Simulation summary

With r²SCAN+rVV10, we obtain for the band of the O-H stretch of hydrogen-bonded OH bonded to Hf and Si (one mode per cell) at the reacting site before the step O-HfCl3* + H → O-HfCl2* + HCl (earlier: HfCl4 binds at O-H and loses Cl as HCl) on SiO$_{2}$(101) (α-cristobalite, 4.9 single silanols/nm²) (computational cell 1.6 nm² in area) (remark: such values missed their lab check in r2SCAN+rVV10) a harmonic frequency ω of 3537 1/cm and a harmonic frequency ω of the deuterated analog (D for H) of 2576 1/cm.